Simulation summary

With r²SCAN, we obtain for Ni4Zn3Ge(100) surface (I4/mmm) (7.7 Å film) a surface energy σ of 1.54 J m-2. Calculations on the point defect V_{Hf}⁰ (site 1 of 3) in Hf3NbMo2N6 (R3) (48-atom cell) with GGA-PBEsol yield a density of electronic states g(E) within roughly 0.4 eV on either side of the Fermi level of 0.354 states/eV per atom. With vdW-DF2, we obtain for Zn5SeTe4 (I-4m2) a computed E_gap of 0.81 eV. With HSE, we obtain for the point defect V_{In}⁰ (site 5 of 5) in Pd2Ni2AgIn5 (P3m1) (30-atom cell) a density of electronic states g(E) within roughly 0.4 eV on either side of the Fermi level of 0.376 states/eV per atom. With SOGGA, we obtain for the point defect Al_{Ni} in ZrNi2Sb (P6_3/mmc) (1 in 16) a density of electronic states g(E) within roughly 0.4 eV on either side of the Fermi level of 0.508 states/eV per atom. Calculations on Mn2CoAl (F-43m) with DFT-LDA (remark: doubtful) yield a maximum spin magnetic moment on a single atom of 2.633 μ_B. Calculations on the point defect Ag_{Hg} (next to 2 Se and 2 Te) in Cd2Hg2Se3Te (P1) (1 in 8) with r²SCAN yield an energy of substitution of 0.64 eV. Calculations on ordered W0.5Mo0.5(010) surface (Amm2) (4.4 Å film) with GGA-PBEsol yield a surface energy σ of 3.22 J m-2. Calculations on the (10-10) surface of Cd6S2Se3Te (P31m) (6.4 Å film) with MACE-MPA-0 (machine-learned potential) yield a surface energy σ of 0.27 J m-2. Calculations on Ba3W2O9 (R-3c) with DSH yield a computed largest spacing between adjacent energy levels near the Fermi level of 6.528 eV and a computed highest occupied to lowest unoccupied eigenvalue gap of 6.528 eV. With HSE, we obtain for the (11-20) surface of MgCd3STe3 (R3m) (11.2 Å film) an E_vac − E_CBM of 3.73 eV. Calculations on the point defect Na_{In} in InVO4-V (1 in 4) with r²SCAN (remark: doubtful) yield an energy of substitution of 3.08 eV. With GAM, we obtain for RbAu2AsS4(100) surface (I222) (9.3 Å film) an ionization potential of 5.53 eV. With vdW-DF2, we obtain for a neutral Pd-on-Hf antisite (6-fold site) in Hf3Pt2PdZnIn2 (Cm) (27-atom cell) (remark: doubtful: a label or description may not fit the structure that was computed) a density of electronic states g(E) within roughly 0.4 eV on either side of the Fermi level of 0.519 states/eV per atom. With r2SCAN+rVV10, we obtain for Ti2Pt (I4/mmm) a density of electronic states g(E) within roughly 0.4 eV on either side of the Fermi level of 0.636 states/eV per atom. With GGA-PBEsol, we obtain for La2CoSi(11-20) surface (R3m) (4.0 Å film) a density of electronic states g(E) within roughly 0.2 eV on either side of the Fermi level of 0.929 states/eV per atom.